An In substitutional on Co (site 2 of 2) in cobalt pyroborate (space group P1̄) (1 of 8 replaced) was studied in r²SCAN+rVV10, where its total magnetic moment per cell equals 20 Bohr magnetons and its maximum local spin moment equals 2.636 Bohr magnetons.

Within optB88-vdW, Sc₂SnN(112̄0) (space group R3̄m) (film thickness 8.2 Å) is found to have a vacuum work function of 3.49 eV.

Ca₅MnP₄(010) (space group Cm) (film thickness 8.1 Å) was studied in HSE06 (remark: not the ground state), where its total magnetic moment per atom equals 0.40 Bohr magnetons per atom.

Within PBEsol, a neutral vacancy on the Ti sublattice in Sr₂Ti₂O₅ (space group P4/mmm) (periodic cell with 36 atoms) is found to have an electronic DOS in a window of about ±0.4 eV centered on the Fermi energy of 0.316 states/eV per atom.

Within r2SCAN, IrCoCuAl (space group F4̄3m) is found to have a calculated VBM–CBM gap of 0.00 eV.

A Cd substitutional on Au (14-fold site) in Au₈Cu₄Bi (space group C2/m) (1 of 16 replaced) was studied in PET-OMat-S (machine-learned potential), where its energy of substitution equals -0.36 eV.

Within r2SCAN, an In substitutional on Al in ordered Ga₀.₈Al₀.₂As₀.₂Sb₀.₈ (space group R3m) (1 of 4 replaced) is found to have an electronic DOS in a window of about ±0.4 eV centered on the Fermi energy of 0.046 states/eV per atom.

Ca₂Pt₃Cu (space group R3̄m) was studied in HISS, where its electronic DOS in a window of about ±0.4 eV centered on the Fermi energy equals 0.374 states/eV per atom.